r²SCAN+rVV10 predicts that silicon aluminum magnesium oxide glass (Al/(Si+Al+Mg) = 0.34, Mg/(Si+Al+Mg) = 0.24) (remark: a learned potential made the glass; this method failed its lab check; its conductivities tend to be low) has a κ at 300 K in the Allen-Feldman model of 1.09 W/m·K and a thermal diffusivity at 300 K of 0.501 mm²/s. r²SCAN+rVV10 predicts that amorphous Al78Ta14Zr8 oxide (remark: a learned potential made the glass; this method failed its lab check; its conductivities tend to be low) has a kAF (T = 600 K) of 1.43 W/m·K. r²SCAN with HSE06's shift gives amorphous Si60Al40 oxynitride with 16% N (remark: a learned potential made the glass) a computed Eg (Tauc) of 5.932 eV and a refractive index n at λ = 633 nm of 1.626. r²SCAN+rVV10 gives zirconium titanium silicon oxide glass (Zr0.58Ti0.3Si0.12O2) (remark: a learned potential made the glass) an electronic dielectric constant εel of 4.64 and a static permittivity εs of 21.1.